DFT results

| Compound | System | Functional | Remark | Result |
|---|---|---|---|---|
| coincidence interface of tetragonal WSi2(110) with Ta-terminated WC-type TaN(0001) | matched at 4:9 surface cells, rotated by 0.2°, TaN strained by 3.1% and 2.3% | r2SCAN meta-GGA | this method missed its lab check; an idealized interface | work of adhesion (W_adh) 4.76 J m⁻² |
| wurtzite GaN with Sc on 33.3% of the cation sites | (0001) film at -3% biaxial strain, one quasi-random Ga32Sc16N48 cell | DFT (PBEsol) | not checked against measurements | cell length a 3.200 Å; cell length c 5.349 Å |